PbBr$_2$ in No. 166, relaxed from R-3m polymorph 2 / DFT (LDA) / E − E(R-3m, form 1): -1.35 meV atom⁻¹